Simulation summary

Calculations on the etch step *Ta + *OH + HF(g) + NH3(g) → *Ta-F + H2O(g) + NH3(g) (HF turning OH into H2O, with NH3 as the proton's relay) on OH-functionalized amorphous Ta₂O₅ at 4.7 OH/nm² (at a site with one Ta that starts bonded to O at 1.88, O at 1.89, O at 1.90, O at 1.91 and O at 2.05 Å, 1.27 nm² cell) with r²SCAN+rVV10 (remark: one patch of a glass that a learned potential made; the saddle covers only a later part of the step; the surface is metastable, as it has a lower form; charges from the smooth valence density) yield a Bader charge on the reacting Ta in the TS of 3.02 e, a Bader charge on the reacting O in the TS of -1.28 e, a Bader charge on the reacting F in the TS of -0.69 e and a Bader charge on the reacting N in the TS of -1.29 e.
Calculations on the etch step CH3F(g) → CH3 (on 1 Ta) + F (on 1 Ta) (CH3F breaking its C-F bond) on bare cubic TaN(100), distorted (1.54 nm² cell) with r²SCAN+rVV10 (remark: its electronic state is in doubt; the ideal slab's distortion is peculiar to this cell) yield a Bader charge on the reacting Ta atom in the transition state of 2.08 e, a Bader charge on the reacting C atom in the transition state of 0.16 e and a Bader charge on the reacting F atom in the transition state of -0.65 e.